Simulation summary

(10$\bar{1}$0)-oriented 180° domain wall in Ga$_{0.750}$Y$_{0.250}$N with the wurtzite structure, IDB* boundary (zigzag), random-alloy model with 216 sites, one configuration only by HSE06 on r2SCAN+rVV10 geometries (remark: not checked against measurements) => wall energy 151 mJ/m², mean barrier for the wall to move one step, held flat 376 mJ/m²
(010) 180° domain wall in orthorhombic Pca21 Hf$_{0.982}$Si$_{0.018}$O$_{2}$, tetragonal distortion of opposite sign in the two domains, polar layers at the same height, Pbca locally, 1 random configuration, cell size 168 sites by r2SCAN on r2SCAN+rVV10 geometries (remark: not checked against measurements) => wall energy -19 mJ/m²
the 180° domain wall on (31-40) in wurtzite AlN, an IDB* with a kink every 3½ cells, whose step moves those kinks, at -4% biaxial strain across the polar axis by LDA on r2SCAN+rVV10 geometries (remark: not checked against measurements) => wall energy 356.3 mJ/m², barrier for the whole wall to move one step 221.5 mJ/m²
the 180° domain wall on (31-40) in wurtzite MgS, an IDB* with a kink every 3½ cells, whose step moves those kinks, at -3% biaxial strain across the polar axis by r2SCAN+rVV10 (remark: not checked against measurements) => wall energy 129.7 mJ/m², barrier for the whole wall to move one step 70.6 mJ/m², field that removes the barrier for the whole wall to move at 0 K 27 MV/cm, change in polarization across the wall 123.0 μC/cm²